Calculated properties

formula	symmetry	method	result
Sc4AuZn3	P4/mmm, #123	r²SCAN	modulus of elasticity in shear 51.6 GPa; elastic modulus 130 GPa; Poisson's ratio σ 0.26; D_calc 6.38 g/cc; B 90.3 GPa; elastic anisotropy index Aᵁ 0.90
CrFeNi2	P4/mmm, #123	r²SCAN	mean atoms-in-molecules (AIM) basin volume for Cr 10.2 Å³; mean atoms-in-molecules (AIM) basin volume for Fe 11.3 Å³; mean atoms-in-molecules (AIM) basin volume for Ni 12.1 Å³
Mg5Cu6Al	Immm, #71	r²SCAN	CIELAB lightness L* 90; colour parameter a* -5; b* -3; CIELAB chroma C* 6
La3Y3ScSe8	R-3m, #166	r2SCAN+rVV10	formation enthalpy -2.2 eV/atom
TlInThCl6	P-31c, #163	r2SCAN+rVV10	mean atoms-in-molecules (AIM) charge on Tl 0.80 e; mean atoms-in-molecules (AIM) charge on In 0.83 e; mean atoms-in-molecules (AIM) charge on Th 2.61 e; mean atoms-in-molecules (AIM) charge on Cl -0.71 e
Rb3TlAc2O6	C2/m	r2SCAN+SOC	SOC-induced valence-band spin splitting 0.00 meV; valence-band spin-splitting strength αv 0.00 eV Å; spin splitting of the conduction band 0.00 meV; spin-splitting coefficient αCB 0.00 eV Å
Hf4Ni3Cu	Pmm2, #25	r²SCAN	ħω_p 3.05 eV; rms electron group velocity at EF 3.09 ×10⁵ m/s; ρλ 17.8 ×10⁻¹⁶ Ω m²; smallest intraband plasma frequency 2.51 eV; maximum Drude plasma frequency 3.80 eV; ρλ product along the best axis 12.0 ×10⁻¹⁶ Ω m²
Cu2ZnSnSe3S	Cm, #8	r²SCAN	wavelength of the reflectance dip 460 nm; dip reflectance 24 %
Zr4SiC2P	P-6m2, #187	r²SCAN	formation enthalpy -1.0 eV/atom
SrTe	P63/mmc	r2SCAN+rVV10 shifted to the HSE06 gap	direct absorption onset at α = 1 μm⁻¹ 3.21 eV; theoretical absorption threshold measured from the band-gap energy 0.62 eV; direct absorption onset at α = 10 μm⁻¹ 3.40 eV; 589 nm absorption coefficient due to k-conserving transitions 0.00 per μm; photovoltaic efficiency limit of a 0.5 μm film from direct optical transitions 2.8 %
MgNiAl	Pnma, #62	r²SCAN	wavelength of the reflectance dip 440 nm; dip reflectance 54 %
KCuUS4	P-1, #2	r2SCAN shifted to the HSE06 gap	theoretical absorption threshold measured from the band-gap energy 0.07 eV; direct absorption onset at α = 10 μm⁻¹ 1.74 eV; 589 nm absorption coefficient due to k-conserving transitions 20 per μm; photovoltaic efficiency limit of a 0.5 μm film from direct optical transitions 29.8 %
LaPt3P	P4mm	r²SCAN	total DOS at the Fermi energy calculated with SOC 0.57 per eV per atom; atomisation energy per atom including spin-orbit effects 5.64 eV/atom
AgInGa5	P4/mmm	r²SCAN	first-neighbor distance r(Ag–Ga) 2.88 Å; distance between nearest gallium atoms 2.88 Å; first-neighbor distance r(In–Ga) 2.94 Å
KInBrCl	P4mm, #99	r2SCAN+rVV10	EFG Vzz (Cl) 3.53 ×10²¹ V/m²; Cl quadrupolar asymmetry parameter ηQ 0.00; magnitude of e²qQ/h at the Cl site 6.98 MHz; highest NQR transition frequency for Cl 3.49 MHz
TlMgNpBr6	P-31c, #163	r2SCAN+rVV10	cell volume per atom 35 A^3/atom